Computed values

DFT-r2SCAN run on Al4 Ir3 Tc1 (space group Pmmm, orthorhombic) finished: mean atomic volume = 13.5 Å³/atom
r2SCAN+U run on Ca1 Fe1 La1 O6 W1 (space group P1, triclinic) finished: shear modulus G = 56 GPa, tensile modulus = 151 GPa
r2SCAN+rVV10 run on In2 Pd1 Sr1(130) (space group Cmcm, orthorhombic) finished: surface energy γ = 0.91 J m⁻²
DFT-PBEsol run on Au1 Sc3 (space group Cmcm, orthorhombic) finished: mean atomic volume = 21.6 Å³/atom
G0W0 from r2SCAN run on Co1 Si4 Tc1 (space group I4/mcm, tetragonal), start: r²SCAN finished: G0W0 quasiparticle weight at the Fermi level (r2SCAN starting point) = 0.70, quasiparticle band narrowing at the Fermi energy (G₀W₀ on top of r²SCAN) = 11 %, occupied bandwidth from G₀W₀ on top of r²SCAN = 14.02 eV
DFT-r2SCAN run on La2NiSb (space group Pnma) finished: largest atom-resolved magnetic moment = 0.07 μB, saturation magnetisation μ_0M_s = 0.00 T, magnitude of the spin polarisation of the Fermi-level density of states = 0.00 %
DFT-r2SCAN run on Cu4 In1 Lu1 (space group P6_3mc, hexagonal) finished: mean atomic volume = 15.0 Å³/atom
DFT-r2SCAN run on Bi3RuO7 (space group C2221) finished: mean atomic volume = 14.2 Å³/atom
r2SCAN, quasi-harmonic to first order run on C4 Mo1 Ta4 (space group P3m1, trigonal) finished: r²SCAN orientation-averaged coefficient of linear thermal expansion at 300 K = 5.6 ppm/K, linear thermal expansivity α averaged from 300 K to 1000 K using the r2SCAN meta-GGA = 6.6 ppm/K, average Grüneisen parameter at 300 K (r2SCAN) = 1.89, (∂P/∂T)_V at 300 K (r2SCAN) = 5.07 MPa/K
DFT-r2SCAN run on Cd1 Hg1 Mg2 S4(110) (space group I-42m, tetragonal) (remark: perhaps lowered by a distortion) finished: surface energy γ = 0.60 J m⁻²
DFT-r2SCAN run on N1 Re2 Zr4 (space group Fd-3m, cubic) finished: charge-current spin polarization P_j (majority spin positive) = 0.00 %, minimum plasma energy ħω_p over all directions = 2.25 eV, highest Drude plasma frequency along any direction = 2.25 eV, electron mean free path–resistivity product λρ_0 = 24.1 10⁻¹⁶ Ω m², minimum ρλ over the transport axes = 24.1 10⁻¹⁶ Ω m², (ρλ)_max (worst axis) = 24.1 10⁻¹⁶ Ω m²
r2SCAN+U run on Fe1 In1 Li2 O4 (space group I-4m2, tetragonal) finished: net spin moment = 0.00 Bohr magnetons per atom
phonons at Γ and the response to a field (r2SCAN+rVV10) run on Nb2 S9 (space group P-1, triclinic) finished: static dielectric constant used in AMSET = 7.2, polar phonon effective energy ħω_eff = 23 meV
r2SCANh run on Cd3 O7 Pb2 (space group Cmc2_1, orthorhombic) finished: mean atomic volume = 13.5 Å³/atom
HSEsol run on As1 Cl1 F2 (space group Ama2, orthorhombic) finished: formation energy per atom = -1.71 eV atom⁻¹
DFT-r2SCAN run on C3 Te2 Y6(001) (space group C2/m, monoclinic) finished: surface energy γ = 0.72 J m⁻²